Simulation summary

A15 Nb3Au, Y_Nb, 1/24 substitution; r2SCAN; DOS within ~0.4 eV of EF: 1.064 states/eV per atom
Ta-W-Mo compound Ta2W3Mo2 in C2/m, monoclinic, neutral Vac_W (8-fold site), simulation box of 28 atoms; r2SCAN; DOS within ~0.4 eV of EF: 0.579 states/eV per atom
zirconium iron antimonide (Zr10FeSb5) in C2, monoclinic, Ti_Zr (6-fold site), 1/20 substitution; r2SCAN; DOS within ~0.4 eV of EF: 0.714 states/eV per atom; DOS spin polarization near EF: -3.30 %; M_tot per cell: 5.41 Bohr magnetons; highest spin moment of any atom: 2.596 Bohr magnetons
Y-V-Pd compound Y3VPd12 in P4/mmm, tetragonal; r2SCAN+rVV10; DOS within ~0.4 eV of EF: 0.474 states/eV per atom
Mo-Rh-Co compound Mo2RhCo5 in Amm2, orthorhombic, Ta_Mo (site 1 of 2), 1/8 substitution; r2SCAN (remark: doubtful: the average over energy may be far from the value at the Fermi level itself, and can even change the other way); DOS within ~0.4 eV of EF: 0.693 states/eV per atom; DOS spin polarization near EF: -5.31 %
Ta-V-Rh compound TaVRh6 in P4/mmm, tetragonal; PBEsol; DOS within ~0.4 eV of EF: 0.641 states/eV per atom
Ag-Cu-Al compound Ag3Cu2Al3 in R3m, rhombohedral; r2SCAN; DOS within ~0.4 eV of EF: 0.260 states/eV per atom
scandium zirconium tin nitride (Sc3ZrSn2N2) in P3m1, trigonal, neutral Vac_Sn (next to 3 Sc, 6 Sn and 3 Zr), simulation box of 32 atoms; LDA; DOS within ~0.4 eV of EF: 0.461 states/eV per atom
Sr-Mg-In compound SrMg2In9 in P4/mmm, tetragonal; PBEsol (remark: doubtful); DOS within ~0.4 eV of EF: 0.417 states/eV per atom
Y5Si3 in P63/mcm, Mn substituting for Si, 1 in 12; HSEsol; DOS within ~0.4 eV of EF: 0.493 states/eV per atom; DOS spin polarization near EF: -7.13 %; M_tot per cell: 1.642 Bohr magnetons; highest spin moment of any atom: 4.217 Bohr magnetons
B3N2As in P3m1, trigonal, neutral Vac_N (site 3 of 4), simulation box of 48 atoms; SOGGA; DOS within ~0.4 eV of EF: 0.103 states/eV per atom
Hf-Ru-Ni-Zn compound HfRuNiZn in Pmmm, orthorhombic, Ti_Hf, dopant: Ti, 25%; rMS-RPBEl; DOS within ~0.4 eV of EF: 0.272 states/eV per atom
rutile ruthenium dioxide, Zr_Ru, 1/8 substitution; HSE06; DOS within ~0.4 eV of EF: 0.236 states/eV per atom
Ta-Pt compound TaPt4 in C2/m, monoclinic, neutral N_i, simulation box of 30 atoms; PBEsol (remark: doubtful: it relaxed to a cell whose proportions differ from the given one's by over 8%); DOS within ~0.4 eV of EF: 0.839 states/eV per atom
platinum bismuth telluride (Pt2BiTe3) in P-3m1, trigonal; HSE06; DOS within ~0.4 eV of EF: 0.339 states/eV per atom
Ti-Pt-Pd compound Ti2PtPd in Cmmm, orthorhombic, Au_Pd, 1/8 substitution; HSE06; DOS within ~0.4 eV of EF: 0.831 states/eV per atom
titanium iridium silicide (TiIrSi) in Pnma, orthorhombic, Hf_Ti, dopant: Hf, 25%; rSCAN; DOS within ~0.4 eV of EF: 0.567 states/eV per atom
gold indium tin antimonide (Au4InSnSb2) in I4/mmm, tetragonal; LDA; DOS within ~0.4 eV of EF: 0.474 states/eV per atom
Sr-Pt-Al compound SrPtAl6 in P4/mmm, tetragonal, neutral Vac_Pt, simulation box of 32 atoms; rVV10; DOS within ~0.4 eV of EF: 0.311 states/eV per atom
Y2Pt4NiAl3 in P-4m2, neutral Pt vacancy (site 3 of 3), 30-atom cell; r2SCAN+SOC; DOS within ~0.4 eV of EF: 0.493 states/eV per atom
TaNb4C5 in R-3m, neutral Nb vacancy (site 2 of 2), 40-atom cell; r2SCAN; DOS within ~0.4 eV of EF: 0.310 states/eV per atom
titanium niobium oxide (TiNbO4) in Cm, monoclinic, N_O (site 7 of 9), dopant: N, 4.17%; r2SCAN+SOC (remark: doubtful: the result may have an error that comes from the set-up or the analysis); DOS within ~0.4 eV of EF: 0.349 states/eV per atom
Zr4GaSi in I422; WC; DOS within ~0.4 eV of EF: 0.876 states/eV per atom
niobium nitride (Nb3N) in Pnma, orthorhombic, Ti_Nb (14-fold site), 1/24 substitution; HSEsol; DOS within ~0.4 eV of EF: 0.373 states/eV per atom